DFT results

Crystal; Symmetry; Case; Functional; Frequency below which phonons contribute 50% of κL in 100 nm grains [cm⁻¹]; Frequency below which phonons contribute 90% of κL in 100 nm grains [cm⁻¹]
ErSeI; No. 59; at 600 K; r2SCAN+rVV10; 51; 141
SnGe2As3; C2/m; at 300 K; r2SCAN+rVV10; 59; 105
CoCrWO6 (cobalt chromium tungsten oxide); No. 102; at 300 K; r2SCAN+U; 114; 293
Ni2ScTaO6; R3; at 300 K; r2SCAN+U; 82; 201
YAlO2S; No. 99; at 300 K; DFT (r2SCAN); 135; 398
LaYZn2As2O2; No. 99; at 600 K; DFT (r2SCAN); 73; 393
Ag2TiI6O18; No. 148; at 300 K; DFT (r2SCAN); 46; 342
Ag3VSe4; P-43m; at 300 K; r2SCAN+rVV10; 20; 52
La2CuRhO6 (lanthanum copper rhodium oxide); No. 148; at 300 K; DFT (r2SCAN); 64; 266
MgTiTeO6; No. 163; at 300 K; DFT (r2SCAN); 92; 262
La5Y3O12 (lanthanum yttrium oxide); No. 24; at 300 K; DFT (r2SCAN); 57; 131
skutterudite Sn3Ir2Se3; -; at 300 K; DFT (r2SCAN); 50; 100